Calculated properties

Crystal, Functional, Remark, Density [g/cm^3], Young's modulus (Y) [GPa], Cation coordination number (mean), Average distance between bonded atoms [Å], ΔEf [eV/atom]
"a-Al2O3–Ta2O5 (58 mol% Al2O3, 42 mol% Ta2O5)", r2SCAN+rVV10, a learned potential made the glass, 5.600, 109, 4.94, 1.876, -3.12